{"formula": "Mn6FeSnN2(110)", "sg": "Fm-3m, #225", "xc": "DFT-r2SCAN", "surface energy [J/m²]": 1.48}
{"formula": "Pb2GeTe2Se2(010)", "sg": "P2_1/m, #11", "xc": "r2SCAN+rVV10", "surface energy [J/m²]": 0.31}
{"formula": "Na4HgSe3(310)", "sg": "Cc, #9", "xc": "r2SCAN+rVV10", "surface energy [J/m²]": 0.28}
{"formula": "ε-Cu3Sn(100)", "sg": "Pmmn, #59", "xc": "DFT-r2SCAN", "surface energy [J/m²]": 1.00}
{"formula": "Ti3Re2Ni(001)", "sg": "P4/mmm, #123", "case": "no spin", "xc": "DFT-r2SCAN", "surface energy [J/m²]": 2.26}
{"formula": "AuSn3Se2(110)", "sg": "I4/mmm, #139", "xc": "DFT-r2SCAN", "surface energy [J/m²]": 0.26}
{"formula": "CaPdSn", "sg": "Pnma", "case": "(101) surface", "xc": "DFT-r2SCAN", "surface energy [J/m²]": 0.76}
{"formula": "AlHf3N2(10-11)", "sg": "P6_3/mmc, #194", "xc": "DFT-r2SCAN", "surface energy [J/m²]": 2.00}
{"formula": "TaRuB", "sg": "Pmma", "case": "(201) surface", "xc": "DFT-r2SCAN", "surface energy [J/m²]": 3.13}
{"formula": "BaCaGa4O8(100)", "sg": "Imm2, #44", "xc": "DFT-r2SCAN", "surface energy [J/m²]": 1.16}
{"formula": "Pd8AgAu2(31-1)", "sg": "C2/m, #12", "xc": "DFT-r2SCAN", "surface energy [J/m²]": 1.56}
{"formula": "NiRh14(101)", "sg": "P4_2/mnm, #136", "xc": "DFT-r2SCAN", "surface energy [J/m²]": 2.01}